ZrCu₂Ga intermetallic (Fm3̄m, No. 225), -2.25% uniaxial strain parallel to [111]
functional: r2SCAN+rVV10+SOC
volume per atom: 14.5 Å3/atom

YTiNi4Ga2 (P-6m2)
functional: r²SCAN
volume per atom: 14.6 Å3/atom

Al1 As1 In3 P3 (Pmm2, No. 25)
functional: HISS
volume per atom: 24.5 Å3/atom

Al1 B1 P2 (P4̄m2, No. 115), 12 GPa
functional: TPSSh
volume per atom: 14.5 Å3/atom